[PBEsol] CdSiSb2 in #123, using the CuSiSb2 cell parameters: density of states within about 0.2 eV of the Fermi level = 0.467 states/eV per atom